* (001) rock-salt HfN surface in Fm3̄m, thickness t = 4.5 Å: DFT (PBE) WF 2.82 eV [observed: HfN (Fm-3m): work function = 3.7 eV]
* cubic La₃Sn in Pm3̄m, Cd_Sn center, 1 of 8 replaced: DFT (PBE) substitutional energy 1.26 eV
* galena (PbS) in Fm-3m: r2SCAN meta-GGA incompressibility 60 GPa [observed: bulk modulus = 62.8 GPa (rocksalt (B1))]
* orthorhombic SiSeS in I2₁2₁2₁: SevenNet-l3i5+D3(BJ) (machine-learned potential) Hill shear modulus 18.45 GPa, Young's modulus (Voigt–Reuss–Hill average) 45.32 GPa, E_mix (ref. SiS₂ and SiSe₂, both I4̄2d) 6.590 meV atom⁻¹, ν (Hill average) 0.229, polycrystalline longitudinal sound velocity 3.962 km s⁻¹, vt (polycrystal) 2.350 km s⁻¹